First-principles data

HfMoO$_4$ (hafnium molybdenum oxide) [Cmmm], neutral O vacancy (next to 1 Hf and 2 Mo), 24 atoms/cell / TM (remark: doubtful: the average over energy may be far from the value at the Fermi level itself, and can even change the other way) / spin polarization P close to the Fermi level: 88.12 %
VMoO$_5$ (vanadyl molybdate) [P4/n], Mo-site Lu, sublattice concentration 1/4 / HSE06 / spin polarization P close to the Fermi level: 84.21 % / total spin moment per cell: 1 Bohr magnetons / largest single-site spin moment (m$_{max}$): 0.159 Bohr magnetons
FeZn2 [I4/mmm], (110) surface, 7.3 Å film / PBEsol (remark: doubtful) / spin polarization P close to the Fermi level: -30.33 %
Cr$_4$AuGeC$_2$ [P-6m2], Cr-site Sb (site 2 of 2), sublattice concentration 1/16 / HSE06 / spin polarization P close to the Fermi level: 5.88 % / largest single-site spin moment (m$_{max}$): 2.967 Bohr magnetons